## MoFeAl (I4mm)
DFT-PBE results
calculated E_g: 0.00 eV

## V2Mo8Ge3Si3 (C2)
DFT (r2SCAN) results
density of states within about 0.4 eV of the Fermi energy: 0.590 states/eV per atom

## Sc2TiRu3 (P-3m1)
DFT (r2SCAN) results
remark: doubtful: it includes the strain energy of another functional's geometry
mixing energy relative to ScRu and TiRu in the Pm-3m structure: 2.765 meV/atom

## CoAg3 (Pm-3m)
DFT-PBEsol results
ΔH_f: 0.38 eV atom⁻¹

## Ag7Au5In2Sn2 (I-42m)
revPBE results
remark: doubtful: it includes the strain energy of another functional's geometry
ΔH_f: -0.02 eV atom⁻¹

## AlN, neutral H in an interstitial position, nitrogen-rich, 48 atoms/cell
MACE-MPA-0 (machine-learned potential) results
E_f: 1.79 eV

## InGaAlAs3 (Pm), neutral As-on-Ga antisite (site 2 of 2), 24-atom cell, from the pure elements
PBE+D4 results
remark: doubtful: it includes the strain energy of another functional's geometry
E_f: 1.93 eV

## NbPb2 (P6222), Mo dopant on a Nb site, 16.7% Mo-doped
DFT (r2SCAN) results
unit-cell edge length a: 5.605 Å
c: 7.604 Å
average bond length at the dopant site (10 nearest neighbors): 3.126 Å
per-atom volume change ΔV/V_0: -0.721 %

## FeOCl (Pmmn)
rev-vdW-DF2 results
remark: not the ground state
calculated E_g: 0.00 eV
measured: band gap = 1.9 eV

## CoAl6 (R-3m)
DFT (LDA) results
density of states within about 0.4 eV of the Fermi energy: 0.503 states/eV per atom
spin polarization near the Fermi level: -6.68 %
highest spin magnetic moment among all atomic sites: 0.358 μ_B

## Cd2SSe (Cm), neutral S interstitial, 36-atom cell, from the pure elements
SCAN results
remark: doubtful: it includes the strain energy of another functional's geometry
E_f: 1.13 eV

## ordered Ge0.25Si0.75 (C2)
DFT-PBE results
atomic volume: 19.3 Å³ per atom